ZrTaGe2Si2 [C2] / optB88-vdW / mean atomic volume: 16.8 A^3/atom
Fe6Co5Pt [Pmmm, No. 47] / SevenNet-l3i5 (machine-learned potential) (remark: doubtful: it relaxed to a cell whose proportions differ from the given one's by over 8%) / E_form: -0.10 eV per atom